## oxygen interstitial near the heterointerface of an amorphous Al2O3 film on amorphous SiO2, host a-Al2O3, depth from interface 1: 2.0 Å, bonded neighbors: 3 Al at q = +2, 4 Al at q = -2
HISS results
remark: one site in one model; shallow levels aren't counted; includes a wider rearrangement of the stack; the defect moves or rebonds away from this site
stable charge with the Fermi level at the VBM of amorphous Al2O3: 2 e
stable charge with the Fermi level at the CBM of amorphous Al2O3: -2 e